Calculated properties

Compound & Symmetry & System & measured & Theory & Result \\
\hline
ordered Sr0.75Ca0.25O2 & P4/mmm, #123 & - & - & DFT (r2SCAN) & E_form -2.07 eV atom⁻¹ \\
RbAg2NbS4 & I222, #23 & (100) surface & - & r2SCAN+rVV10 & ionization potential 5.58 eV \\
Cu4Mg8Al3SiSe16 & P1, #1 & - & - & r2SCANh & magnetization M 0.00 μB per atom \\
Hf12Os9Au5 & Cmmm, #65 & - & - & DFT (r2SCAN) & bulk modulus 212 GPa \\
marcasite-type OsTe2 & - & - & - & rev-vdW-DF2 & mass per unit volume 10.55 g/cc; energy above the convex hull of competing phases -49 meV/atom \\
Co2ZnGa & I4/mmm, #139 & - & - & DFT (r2SCAN) & largest atomic magnetic moment 1.19 μ_B; saturation magnetic polarisation Js 0.00 T; absolute spin polarisation at the Fermi level 0.00 %; energy by which FM order is favored over the best competing order -35 meV per magnetic atom \\
Zr2GeSiSbTe & Pmm2, #25 & - & - & DFT (r2SCAN) & bulk modulus 99 GPa \\
Cs2Mg3O4 & Ibam, #72 & (001) surface & - & DFT (r2SCAN) & ionisation potential from a semi-local functional 2.14 eV; electron affinity (semilocal DFT) -1.84 eV \\
YBiW2O9 & C2/c, #15 & - & - & DFT (r2SCAN) & modulus of rigidity (G) 28 GPa; Young's modulus 70 GPa \\
rock-salt TiN & Fm-3m & - & cohesive energy = 6.6 eV per atom (NaCl type) & the RPA on formation and cohesion (on r2SCAN's orbitals) & RPA cohesive energy 6.45 eV atom⁻¹ \\
Mg3WO6 & R3, #146 & - & - & DFT (r2SCAN) & E_form -2.76 eV atom⁻¹ \\
Li2AcPt3 & P6/mmm, #191 & V_{Pt}^0 defect & - & r2SCAN with the RPA's correction & RPA-corrected E_f(V_Pt) 2.43 eV \\